Computed values

[DFT-HSE06] Ge3P4 (space group P-43m), temperature: 800, grain: 20: κ_L,c (800 K, BTE, HSE06) = 8.58 W m⁻¹ K⁻¹